Computed values

## α-GeS(101)
r2SCAN+D4 results
surface energy γ: 0.24 J/m2

## tin tungsten oxide SnW₂O₈ [P2/c], (111) facet
r²SCAN results
surface energy γ: 0.58 J/m2

## vanadium molybdenum nitride VMo₃N₄ [P6₃mc], (213̄0) facet
r²SCAN results
surface energy γ: 2.39 J/m2

## strontium lead titanium oxide Sr₂PbTiO₆ [P2₁/c], (100) facet
r²SCAN results
surface energy γ: 0.93 J/m2

## cesium magnesium hafnium oxide Cs₂MgHfO₄ [I4̄], (301) facet
r²SCAN results
remark: perhaps lowered by a distortion
surface energy γ: 0.60 J/m2

## Cs₆PtBi₂ intermetallic [R3̄m], (101̄1) facet
r²SCAN results
surface energy γ: 0.15 J/m2

## In₇B₆Se₆(101̄1) [R3̄]
r²SCAN results
surface energy γ: 0.08 J/m2

## LaAcO₂Te(105) [I4mm]
r2SCAN+rVV10 results
surface energy γ: 0.93 J/m2

## HgGaAlSiAs₄(100) [P222]
r²SCAN results
remark: may be polar
surface energy γ: 0.68 J/m2

## mercury arsenide HgAs₂ [P4₃2₁2], (201) facet
r²SCAN results
surface energy γ: 0.41 J/m2

## Sc₃Ni₂AuSnSb₂(101̄2) [P3m1], no spin
r²SCAN results
remark: may be polar
surface energy γ: 1.50 J/m2

## CuAlSi2As4 [Pc], (100) surface
r²SCAN results
remark: may be polar
surface energy γ: 0.76 J/m2

## Zr₂CoNiGeSb(013) [I2₁2₁2₁], no spin
r²SCAN results
remark: may be polar
surface energy γ: 2.08 J/m2

## Fe₂CoAs₂P₄(100) [Pbca], no spin
r²SCAN results
surface energy γ: 1.02 J/m2

## normal spinel MgGa₂O₄(310)
r²SCAN results
surface energy γ: 1.60 J/m2

## Ca₂OBr₂(102̄) [P2₁/m]
r²SCAN results
surface energy γ: 0.22 J/m2

## Cu₂Au intermetallic [Cmmm], (111) facet
r²SCAN results
surface energy γ: 1.41 J/m2

## zinc antimonide ZnSb₂ [P4₁2₁2], (104) facet
r²SCAN results
surface energy γ: 0.47 J/m2

## stalderite (TlCuZn₂As₂S₆), (101) facet
r²SCAN results
remark: perhaps lowered by a distortion
surface energy γ: 0.40 J/m2

## ordered GeSe₀.₅S₀.₅(010) [Pmc2₁]
r²SCAN results
surface energy γ: 0.17 J/m2

## Cs3GaSb2 [Immm], (130) surface
r²SCAN results
surface energy γ: 0.14 J/m2

## chalcopyrite CdGeAs2 [I-42d], (103) surface
r2SCAN+rVV10 results
surface energy γ: 0.75 J/m2

## MgZnSiO₄(121) [Pnma]
r²SCAN results
surface energy γ: 1.33 J/m2

## titanium niobium mercury boride Ti₂NbHgB₄ [P6̄m2], (0001) facet
r²SCAN results
surface energy γ: 1.72 J/m2